Mo-Os compound MoOs3 (P63/mmc) | DFT (r2SCAN) | Mo 4d PDOS at E_F (states/eV/Mo atom): 0.48 | Os 5d PDOS at E_F (states/eV/Os atom): 0.76
rhodium palladium phosphide RhPdP (P4/nmm) | DFT (r2SCAN) | Rh 4d PDOS at E_F (states/eV/Rh atom): 0.097 | Pd 4d PDOS at E_F (states/eV/Pd atom): 0.20 | P 3p PDOS at E_F (states/eV/P atom): 0.13
AgSn2Se3S (R-3m) | r2SCAN+rVV10 | Ag 4d PDOS at E_F (states/eV/Ag atom): 0.072 | Sn 5s PDOS at E_F (states/eV/Sn atom): 0.49 | Sn 5p PDOS at E_F (states/eV/Sn atom): 0.032 | Se 4p PDOS at E_F (states/eV/Se atom): 0.44 | S 3p PDOS at E_F (states/eV/S atom): 0.41
Y6Ir2Te3Se (C2/m) | r2SCAN+rVV10 | Y 4d PDOS at E_F (states/eV/Y atom): 0.45 | Ir 5d PDOS at E_F (states/eV/Ir atom): 0.070 | Te 5s PDOS at E_F (states/eV/Te atom): 0.006 | Te 5p PDOS at E_F (states/eV/Te atom): 0.086 | Se 4p PDOS at E_F (states/eV/Se atom): 0.034